crystal & space group & system & method & remark & theoretical optical gap [eV] & measured \\
\hline
karrooite (magnesium dititanate) & Cmcm & r2SCAN-optimized structure & G0W0 and the Bethe-Salpeter equation, for the lowest exciton, which may be dark or indirect & - & 4.05 & band gap 3.6 eV (298 K) \\
Th2Se5 & Pbcn & on the r2SCAN structure & G0W0 and the Wannier-Mott model, for the lowest exciton, which may be dark or indirect & with the binding by the Wannier–Mott model & 1.45 & - \\
Bi6Cu3S10I & Pnma & on the r2SCAN structure & G0W0 and the Wannier-Mott model, for the lowest exciton, which may be dark or indirect & with the binding by the Wannier–Mott model & 1.25 & - \\
cesium silver antimony chloride double perovskite & Fm$\bar{3}$m & structure from r2SCAN with the rVV10 vdW correction & G0W0 and the Bethe-Salpeter equation, for the lowest exciton, which may be dark or indirect & estimated for the indirect exciton, with the direct one at 3.51 eV & 2.47 & - \\